formula  space group  system  functional  remark  result
Co2NiSn2S2  C2/m, monoclinic  (001)-plane biaxial strain: -2.25%  MACE-MPA-0 (machine-learned potential)  -  strain energy Es 9.974 meV atom⁻¹; half-trace of the in-plane stress tensor (compression negative) -4.708 GPa
TaWSi2C4  P3m1, trigonal  (0001)-plane biaxial strain: -1.6%  PET-OMat-S (machine-learned potential)  -  strain energy Es 7.265 meV atom⁻¹; half-trace of the in-plane stress tensor (compression negative) -5.788 GPa
Sr2TiHfO6  Amm2  -1% biaxial strain in the (001) plane  PET-OMAD-S+D3(BJ) (machine-learned potential)  -  strain energy Es 2.587 meV atom⁻¹; half-trace of the in-plane stress tensor (compression negative) -3.312 GPa
Ti3SeS2  Cm  +1.6% uniaxial strain along [100], other dimensions held  CHGNet 0.3.0 (machine-learned potential)  -  strain energy Es 1.909 meV atom⁻¹; longitudinal stress in uniaxial tension (+) or compression (−) 2.517 GPa
TiTa2NbC4  C2/m, monoclinic  under uniaxial strain of -1% in the [100] direction  PET-MAD-S 1.6 (machine-learned potential)  -  strain energy Es 1.104 meV atom⁻¹; longitudinal stress in uniaxial tension (+) or compression (−) -3.230 GPa
FeCo2Ni  P4/mmm, tetragonal  under uniaxial strain of -2% in the [100] direction  MEAM (force field)  -  strain energy Es 2.480 meV atom⁻¹; longitudinal stress in uniaxial tension (+) or compression (−) -3.488 GPa
ScAlO3  Cm, monoclinic  under uniaxial strain of -2.4% in the [100] direction  r²SCAN  -  strain energy Es 2.945 meV atom⁻¹; longitudinal stress in uniaxial tension (+) or compression (−) -3.570 GPa
MnFeCo3Ni3  P4mm  +3% uniaxial strain along [001]  CHGNet 0.3.0 (machine-learned potential)  -  strain energy Es 1.608 meV atom⁻¹; longitudinal stress in uniaxial tension (+) or compression (−) 1.465 GPa
Fe3AlO6  R3, rhombohedral  under uniaxial strain of +0.8% in the [0001] direction  rigid-ion Morse (force field)  -  strain energy Es 0.543 meV atom⁻¹; longitudinal stress in uniaxial tension (+) or compression (−) 2.360 GPa
FePd3Cu3Al  P-4m2, tetragonal  (001)-plane biaxial strain: +2.4%  PET-OMat-S (machine-learned potential)  -  strain energy Es 6.814 meV atom⁻¹; half-trace of the in-plane stress tensor (compression negative) 3.124 GPa
PrBiTe2Cl2  P4mm, tetragonal  +1% strain along the [110] axis, no transverse cell relaxation  MACE-MPA-0+D3(BJ) (machine-learned potential)  -  strain energy Es 0.800 meV atom⁻¹; longitudinal stress in uniaxial tension (+) or compression (−) 0.905 GPa
FeNiO2  P4/mmm  -1.5% biaxial strain in the (001) plane  MACE-MPA-0 (machine-learned potential)  -  strain energy Es 3.986 meV atom⁻¹; half-trace of the in-plane stress tensor (compression negative) -4.375 GPa
Rb2AgInBr6  Fm-3m, cubic  (001) in-plane biaxial strain of +2.4%, no out-of-plane cell relaxation  PET-OMat-S (machine-learned potential)  -  strain energy Es 5.397 meV atom⁻¹; half-trace of the in-plane stress tensor (compression negative) 0.875 GPa
W2MoS4Se2  -  nanosheet, under an in-plane biaxial strain of +3%  DFT-LDA  -  strain energy Es 26.53 meV atom⁻¹; mean in-plane 2D stress (positive = tensile) 4.690 N/m
hcp Cd  -  (0001) in-plane biaxial strain of -4.5%, no out-of-plane cell relaxation  PET-OMAD-S (machine-learned potential)  -  strain energy Es 52.95 meV atom⁻¹; half-trace of the in-plane stress tensor (compression negative) -10.64 GPa
tetragonal WSi2  -  under uniaxial strain of +1.2% in the [110] direction  PET-OMAD-S (machine-learned potential)  -  strain energy Es 2.443 meV atom⁻¹; longitudinal stress in uniaxial tension (+) or compression (−) 4.831 GPa
MoPt2  Immm  +1.2% biaxial strain in the (001) plane  MEAM (force field)  -  strain energy Es 5.433 meV atom⁻¹; half-trace of the in-plane stress tensor (compression negative) 4.837 GPa
SrPbTi2O6  P4/mmm, tetragonal  (001)-plane biaxial strain: +0.5%  GGA-PBE  -  strain energy Es 0.514 meV atom⁻¹; half-trace of the in-plane stress tensor (compression negative) 1.602 GPa
LaNdBi2  R-3m, rhombohedral  (0001)-plane biaxial strain: +1.5%  PET-OMat-S (machine-learned potential)  -  strain energy Es 2.709 meV atom⁻¹; half-trace of the in-plane stress tensor (compression negative) 0.812 GPa
ordered Ta1.5Nb0.5O5  Pm, monoclinic  +1.5% strain along the [001] axis, no transverse cell relaxation  GGA-PBE  -  strain energy Es 2.932 meV atom⁻¹; longitudinal stress in uniaxial tension (+) or compression (−) 4.700 GPa
CoAu2Ag  C2/m, monoclinic  under uniaxial strain of +0.8% in the [100] direction  PET-OMat-S (machine-learned potential)  -  strain energy Es 0.202 meV atom⁻¹; longitudinal stress in uniaxial tension (+) or compression (−) 0.477 GPa
ordered W0.25Mo0.75  P2/m, monoclinic  (001)-plane biaxial strain: -0.75%  SevenNet-l3i5 (machine-learned potential)  -  strain energy Es 1.307 meV atom⁻¹; half-trace of the in-plane stress tensor (compression negative) -1.792 GPa
rutile GeO2  P4_2/mnm, tetragonal  applied [110]–[001] shear of +3%  PET-OMat-S+D3(BJ) (machine-learned potential)  -  strain energy Es 3.796 meV atom⁻¹; shearing stress 4.175 GPa
GeSnO4  Cmmm  -3% uniaxial strain along [010]  GGA-PBEsol  -  strain energy Es 13.66 meV atom⁻¹; longitudinal stress in uniaxial tension (+) or compression (−) -13.50 GPa
SnPtS2Se2  P3m1  +2.4% uniaxial strain along [1-100]  r2SCAN+D3(BJ)  -  strain energy Es 5.139 meV atom⁻¹; longitudinal stress in uniaxial tension (+) or compression (−) 3.065 GPa
trigonal GeSb4Te7  -  (0001) in-plane biaxial strain of +2%, no out-of-plane cell relaxation  DFT-LDA  -  strain energy Es 8.156 meV atom⁻¹; half-trace of the in-plane stress tensor (compression negative) 2.060 GPa
Pt3Ta2Se8  Pbam  -2% biaxial strain in the (001) plane  SevenNet-0+D3(BJ) (machine-learned potential)  -  strain energy Es 5.076 meV atom⁻¹; half-trace of the in-plane stress tensor (compression negative) -2.018 GPa
SnGeSi2O8  P2/m, monoclinic  under uniaxial strain of +2% in the [010] direction  rigid-ion Morse (force field)  -  strain energy Es 3.691 meV atom⁻¹; longitudinal stress in uniaxial tension (+) or compression (−) 6.162 GPa
ordered AlAs0.5P0.5  P-4m2, tetragonal  under uniaxial strain of -1.5% in the [110] direction  r²SCAN  -  strain energy Es 1.314 meV atom⁻¹; longitudinal stress in uniaxial tension (+) or compression (−) -1.259 GPa
SnAl2GeO6  R3, rhombohedral  (0001) in-plane biaxial strain of +2.4%, no out-of-plane cell relaxation  WC  doubtful: it includes the strain energy of another functional's geometry  strain energy Es 13.24 meV atom⁻¹
Ag2ZnO2  P21/c  -2% biaxial strain in the (100) plane  PET-OMat-S (machine-learned potential)  -  strain energy Es 3.977 meV atom⁻¹; half-trace of the in-plane stress tensor (compression negative) -1.331 GPa
ordered Hf0.5Zr0.5O2  Cmmm, orthorhombic  +3% strain along the [001] axis, no transverse cell relaxation  GGA-PBE  -  strain energy Es 14.98 meV atom⁻¹; longitudinal stress in uniaxial tension (+) or compression (−) 12.43 GPa